Within rev-vdW-DF2//r2SCAN+rVV10, the etch step (*O)2SiF2 + H2O(g) → (*O)SiF2(OH) + *OH (H2O breaking the Si-O back bond; once the site has reacted with 1 HF) on α-cristobalite SiO2(101) surface with a coverage of 4.9 F/nm² (simulation cell of 1.63 nm²) (remark: r2SCAN+rVV10 missed its lab check on barriers; a lower path may exist) is found to have an activation barrier (from the adsorbed state) of 1.07 eV, a transition-state energy (relative to the separated reactants) of 0.81 eV, a reverse barrier of 0.83 eV and an overall barrier (largest rise from any state to a later one) of 1.07 eV. Within r2SCAN+rVV10, the etch step (*Si)GeI3 + HF(g) → *SiH + GeI3F(g) (HF breaking the last Ge-Si back bond) on H-terminated Si(111) with one H per top-layer Si atom (surface area of 1.15 nm² per cell) (remark: this method missed its lab check on barriers) is found to have an activation barrier (from the adsorbed state) of 2.30 eV, a transition-state energy (relative to the separated reactants) of 2.03 eV and a reverse barrier (from the adsorbed products) of 2.18 eV.